[r2SCAN+rVV10] 4H-SiC(000-1), with one H on each top C atom, after adsorbing 2.0 O per nm², 0.98 nm² cell (remark: a rebuilt layer, which a real surface needn't reach; on the hexagonally stacked one of this polytype's two terraces; this method missed its lab check on level shifts): HOMO level of the slab's upper half relative to vacuum = -4.65 eV, conduction band minimum of the slab's upper half relative to vacuum = -1.72 eV